Simulation summary

r2SCAN+rVV10 predicts that a full inhibitor layer of 1,3-dimethylimidazol-2-ylidene (bound by IMe → C5H7N2* + ½ H2) on clean tungsten (110) surface (supercell area 1.48 nm², surface density 3.4 molecules per nm²) (remark: this method missed its lab check on layers' densities and losses; the full layer is bonded otherwise than a lone molecule) has a layer-averaged reaction energy per molecule of -2.51 eV and a re-adsorption reaction energy of the least strongly bound molecule of -1.95 eV.

r2SCAN+rVV10 gives a full inhibitor layer of 1,2-ethanedithiol (bound by ethanedithiol + OH* → C2H5S2* + H2O) on a-Al$_2$O$_3$ slab with 7.2 surface OH per nm² (supercell area 1.11 nm², surface density 2.7 molecules per nm²) (remark: this method missed its lab check on layers' densities and losses; one patch of a glass that a learned potential made; the full layer is unfavourable at 200 °C and 100 Pa; the slab has a lower form) a layer-averaged reaction energy per molecule of -0.12 eV and a re-adsorption reaction energy of the least strongly bound molecule of 0.14 eV.

rev-vdW-DF2//r2SCAN+rVV10 predicts that a full inhibitor layer of butylsilane (bound by SiH3(nBu) → SiC4H10* + H2) on clean ruthenium (0001) surface (supercell area 1.57 nm², surface density 6.3 molecules per nm²) (remark: r2SCAN+rVV10 missed its lab check on layers' densities and losses; some protons have moved) has a layer-averaged reaction energy per molecule of -2.13 eV and a re-adsorption reaction energy of the least strongly bound molecule of -1.51 eV.

r2SCAN+rVV10 predicts that a full inhibitor layer of 3-hexyne (bound by hexyne + H* → C6H11*) on a-MoO$_3$ with 4.1 OH/nm² (Mo native oxide model) (supercell area 1.46 nm², surface density 2.7 molecules per nm²) (remark: this method missed its lab check on layers' densities and losses; one patch of a glass that a learned potential made) has a layer-averaged reaction energy per molecule of -1.73 eV and a re-adsorption reaction energy of the least strongly bound molecule of -1.59 eV.

optB88-vdW//r2SCAN+rVV10 predicts that a full inhibitor layer of pyrrole (bound by pyrrole + OH* → C4H4N* + H2O) on a-SiO$_2$ slab with 4.1 surface OH per nm² (supercell area 1.45 nm², surface density 2.8 molecules per nm²) (remark: r2SCAN+rVV10 missed its lab check on layers' densities and losses; one patch of a glass that a learned potential made; the full layer is unfavourable at 200 °C and 100 Pa; the slab has a lower form; this layer may not form) has a layer-averaged reaction energy per molecule of 0.41 eV and a re-adsorption reaction energy of the least strongly bound molecule of 0.61 eV.

r2SCAN+rVV10 gives a full inhibitor layer of 1-octanethiol (bound by OctSH + NH2* → C8H17S* + NH3) on non-crystalline Si$_3$N$_4$ with 4.3 surface NH$_2$ and 4.3 surface NH per square nanometer (supercell area 1.16 nm², surface density 3.4 molecules per nm²) (remark: this method missed its lab check on layers' densities and losses; one patch of a glass that a learned potential made; the slab has a lower form; this layer may not form) a layer-averaged reaction energy per molecule of -0.49 eV and a re-adsorption reaction energy of the least strongly bound molecule of -0.50 eV.

HSE06-D3(BJ)//r2SCAN+rVV10 gives a full inhibitor layer of butanoic acid (bound by nPrCOOH + OH* → C4H7O2* + H2O) on a-HfO$_2$ slab with 6.7 surface OH per nm² (supercell area 1.19 nm², surface density 5.0 molecules per nm²) (remark: r2SCAN+rVV10 missed its lab check on layers' densities and losses; one patch of a glass that a learned potential made) a layer-averaged reaction energy per molecule of -0.69 eV and a re-adsorption reaction energy of the least strongly bound molecule of -0.24 eV.

rev-vdW-DF2//r2SCAN+rVV10 gives a full inhibitor layer of bis(dimethylamino)dimethylsilane (bound by SiMe2(NMe2)2 → SiC6H17N2* + ½ H2) on clean platinum (111) surface (supercell area 1.67 nm², surface density 1.2 molecules per nm²) (remark: r2SCAN+rVV10 missed its lab check on layers' densities and losses; another form might fill its gaps) a layer-averaged reaction energy per molecule of -1.35 eV and a re-adsorption reaction energy of the least strongly bound molecule of -0.97 eV.